Simulation summary

With DFT-HSE06, we obtain for neutral antisite Pt on the Sn sublattice (Pt_Sn) (10-fold site) in Sn4Ni2Pt (space group R-3m) (28-atom supercell) a mean density of states in a window of roughly ±0.4 eV centred on EF of 0.321 states/eV per atom.

With PET-OMAD-S (machine-learned potential), we obtain for a Ti-for-Nb substitution (Ti_Nb) (site 3 of 5) in Nb2AsP (space group C2) (1/16 substitution) a substitutional energy of -0.33 eV.

With DFT-r2SCAN, we obtain for the (11-20) surface of HfTeH2 (space group R3m) (10.6 Å film) an ionization potential (IP) of 4.99 eV.

Calculations on the (11-20) Sn2Pd4ScY surface (space group R-3m) (11.6 Å thick film) with r²SCAN+SOC yield a mean density of states in a window of roughly ±0.2 eV centred on EF of 0.468 states/eV per atom.

Calculations on a neutral B interstitial (B_i) in Os7Yb4Ge6 (space group Im-3m) (34-atom supercell) with HISS yield a mean density of states in a window of roughly ±0.4 eV centred on EF of 0.511 states/eV per atom.

With DFT-HSE06, we obtain for an Y-for-Th substitution (Y_Th) in C15 Os2Th (x_Y = 12.5%) a mean density of states in a window of roughly ±0.4 eV centred on EF of 0.641 states/eV per atom.

With DFT-r2SCAN, we obtain for MnPt3La2Si4 (space group P-4m2) a calculated band gap of 0.00 eV.

Calculations on a vanadium-for-Fe substitution (8-fold site) in Fe5Si3 (space group P63/mcm) (1/20 substitution) with EV93 yield a mean density of states in a window of roughly ±0.4 eV centred on EF of 0.829 states/eV per atom, a near-EF spin polarization of -45.88 %, a total spin moment per cell of 32.58 μ_B and a largest local magnetic moment (spin contribution) of 2.091 μ_B.

With optPBE-vdW, we obtain for Li3Si (space group Immm) a mean density of states in a window of roughly ±0.4 eV centred on EF of 0.346 states/eV per atom.

With optB88-vdW, we obtain for 1T-HfTe2 a mean density of states in a window of roughly ±0.4 eV centred on EF of 0.227 states/eV per atom.

Calculations on the (001) TiV2O5 surface (space group Cmcm) (9.7 Å thick film) with DFT-HSE06 yield a ⟨dNN⟩ of 1.881 Å, a slab thickness d between the centres of the outermost atoms of 7.957 Å and a shortest interatomic distance of 1.764 Å.

With DFT-HSE06, we obtain for a (100) film of BaZrN2 (about 10 Å thick, with Sr for the outermost Ba) a calculated band gap of 1.98 eV.

Calculations on the (11-20) Ru3Nb2Ti surface (space group P-3m1) (6.6 Å thick film) with HSE12 yield a mean density of states in a window of roughly ±0.2 eV centred on EF of 0.493 states/eV per atom.

With DFT-PBEsol, we obtain for Fe6Ge2P (space group P-62m) a lowest zone-centre optic mode frequency (negative when imaginary) of 67.17 cm⁻¹.

Calculations on the (0001) surface of Ag3Zn3In (space group P63/m) (7.0 Å film) with HSE12s yield a WF of 4.41 eV.

With HSE06+D3(BJ), we obtain for Sn2VS2Se4 (space group Cm) (remark: doubtful: it includes the strain energy of another functional's geometry) a formation energy of -0.52 eV/atom.

With TASK, we obtain for Pd12TiLa3 (space group P4/mmm) a mean density of states in a window of roughly ±0.4 eV centred on EF of 0.242 states/eV per atom.

Calculations on an Al-for-Sn substitution (Al_Sn) (10-fold site) in Sn3Pt2 (space group P63/mmc) (x_Al = 16.7%) with DFT-PBEsol yield a mean density of states in a window of roughly ±0.4 eV centred on EF of 0.301 states/eV per atom.

With MACE-MPA-0 (machine-learned potential), we obtain for Se substituting for P in B2PAs (space group Cm) (under +1.2% of biaxial strain in the (10-10) plane ({211} on the underlying cubic axes), 1 in 9) a substitutional energy of 1.15 eV.

Calculations on a neutral Fe vacancy in FeNi5 (space group Amm2) (36-atom cell) with DFT-PBEsol yield an average outward breathing displacement of the defect's nearest neighbours of -0.034 Å and a maximum atomic displacement in the host lattice of 0.106 Å.

With rev-vdW-DF2, we obtain for a Se-for-P substitution (Se_P) in InNaK2P2 (space group C2/c) (1/8 substitution) (remark: doubtful: it includes the strain energy of another functional's geometry) a substitutional energy of -0.63 eV.

Calculations on an In-for-Zn substitution (In_Zn) (site 6 of 7) in Zn7MgSe2Te6 (space group Cm) (1/14 substitution) with r²SCAN+SOC (remark: doubtful: it includes the strain energy of another functional's geometry) yield a substitutional energy of 1.18 eV.

With DFT-HSE06, we obtain for AlGa2In3Sb6 (space group P-4m2) a calculated maximum gap around the Fermi energy of 0.568 eV and a calculated HOMO-LUMO energy gap ΔEHL of 0.568 eV.

Calculations on a sheet of V2CdBr6 (space group C2/m) (1 layer) with r²SCAN+D3(BJ) (remark: not the ground state) yield a magnetic moment of 0.67 μ_B/atom.